Formula & Symmetry & Method & Remark & Excess enthalpy over a mechanical mixture of I-4 BeAg2SiSe4 and I-4 BeNa2SiSe4 [meV atom⁻¹] \\
\hline
BeNaAgSiSe4 & I-4 & PBEsol & doubtful: the cell and its end members may not have kept one structure & 28.50 \\